monoclinic CoI₂O₆ (space group P2₁, No. 4) | PBEsol | largest spin moment on one atom: 2.469 μB
rhombohedral NaN₃ (space group R-3m, No. 166), neutral Oᵢ center, simulation box of 32 atoms | r2SCAN (remark: doubtful) | largest spin moment on one atom: 0.570 μB
tetragonal MgPb₂S₂Se (space group I4/mmm, No. 139), Sb_Se center, 1 out of 5 | HSE06 | largest spin moment on one atom: 0.290 μB
rhombohedral perovskite PrAlO₃, (11-20) facet, 5.3 Å thick film | PBEsol | largest spin moment on one atom: 1.886 μB
rhombohedral RuTlF₆ (space group R-3m, No. 166), (11-20) facet, 11.6 Å thick film | r2SCAN | largest spin moment on one atom: 1.825 μB
monoclinic Hf₃VSe₆Te₂ (space group Pm, No. 6), free-standing 2D crystal, N = 2 layers | r2SCAN+D3(BJ) | largest spin moment on one atom: 1.625 μB
orthorhombic Gd₃BiO₇ (space group Cmcm, No. 63) | EV93 | largest spin moment on one atom: 6.751 μB
CaFeSn3 (space group I4mm), (100) surface, 9.4 Å film | r2SCAN (remark: doubtful: the cells may differ in a second way, such as a distortion that only some of them made, so their differences needn't come from the stated change) | largest spin moment on one atom: 2.431 μB
YCrPt6 (space group P4/mmm), neutral Pt vacancy (next to 4 Cr and 8 Pt), 32-atom cell | HSE06 | largest spin moment on one atom: 3.462 μB
monoclinic Ac₂CoSnO₆ (space group C2/m, No. 12) | PBEsol (remark: not the ground state) | largest spin moment on one atom: 2.504 μB
rhombohedral PbReF₆ (space group R-3, No. 148) | BEEF-vdW | largest spin moment on one atom: 2.445 μB
NiCO5 (space group P1), sheet, 1 layer | TASK (remark: doubtful: the run may have ended in a false, metastable or unconverged electronic or spin state) | largest spin moment on one atom: 1.423 μB
Rb2P2MnS6 (space group P21/c), (010) surface, 12.2 Å film | PBEsol | largest spin moment on one atom: 4.301 μB
LiHAlPO5 (space group P-1), neutral Al vacancy (site 1 of 2), 36-atom cell | HSE12s (remark: doubtful: differences from other cells or methods may come from unequal k-meshes, smearings or other settings) | largest spin moment on one atom: 0.423 μB
InNbO₃, neutral Vac_In center in a sheet, simulation box of 30 atoms | r2SCAN (remark: doubtful: differences from other cells or methods may come from unequal k-meshes, smearings or other settings) | largest spin moment on one atom: 0.165 μB
Ti₂ZrMoTe₈, neutral Vac_Ti center in a sheet, simulation box of 24 atoms | HSE06 (remark: not the ground state) | largest spin moment on one atom: 1.820 μB